| Compound | Space group | System | Method | Remark | Result |
|---|---|---|---|---|---|
| SnGa2ZnSr(100) surface | Imm2 | 8.9 Å slab | HISS | doubtful: it includes the strain energy of another functional's geometry | surface energy per unit area 0.64 J/m² |
| TiZr2GeO8 | Cmm2 | neutral Ge-on-Zr antisite defect (site 1 of 2), 24-atom supercell | HSE06 | - | calculated widest band gap in the vicinity of the Fermi level 3.760 eV; calculated HOMO-LUMO gap 3.760 eV |
| AuSbS2 | P-1 | Hf substituting for Sb, substituted fraction x = 1/8 | AM05 | doubtful: it includes the strain energy of another functional's geometry | substitution energy -3.03 eV |
| MnWVTi(110) surface | F-43m | 6.4 Å slab | PBEsol | - | electron work function 4.73 eV |
| ordered In0.25Ga0.375Al0.375Sb | P1 | neutral O interstitial defect, 32-atom supercell, elemental reference states | MACE-MPA-0 (machine-learned potential) | - | formation energy E_f -2.11 eV |
| Ga4Ca3Si2 | C2/m | - | r2SCAN | - | mean atomic volume 21.9 Å3/atom |
| CV2 | P-3m1 | Bi substituting for V, 1 in 18 | r2SCAN+rVV10 | - | substitution energy 5.31 eV |
| Ag | Fm-3m | W at a substitutional site, substituted fraction x = 1/27 | r2SCAN+SOC | doubtful | substitution energy 3.96 eV |